* monoclinic O₂Zr, Hf-Cl pair (Hf_Zr–Cl_O), charge 0, spin 1/2, on the O site with 3 Zr at a mean 2.09 Å, about C1 symmetry, nucleus: Zr with 7 O at 2.06 to 2.30 Å, 3.3 Å from the atom with the most spin: DD-PBE0 on HSE06 geometries (remark: hardly checked against measurements for such a metal; much of the isotropic part may be the PAW potential's error; the isotropic part is numerically unsure by about 3 MHz; the orbital term is left out, and may be large; the isotropic part lacks core polarization) ⁹¹Zr isotropic hyperfine coupling constant 4.41 MHz
* ordered Hf₀.₅Zr₀.₅O₂ [Pc], vacancy-W pair (V_O–W_Hf), polar orthorhombic phase, Hf and Zr in alternate (001) planes, charge 0, spin 1, on the O site with 2 Hf and 2 Zr at a mean 2.19 Å, about C1 symmetry, nucleus: Zr with 6 O at 2.07 to 2.21 Å, 3.33 Å from the atom with the most spin: DD-PBE0 on HSE06 geometries (remark: hardly checked against measurements for such a metal; the isotropic part is numerically unsure by about 3 MHz; the isotropic part lacks core polarization) ⁹¹Zr isotropic hyperfine coupling constant 13.4 MHz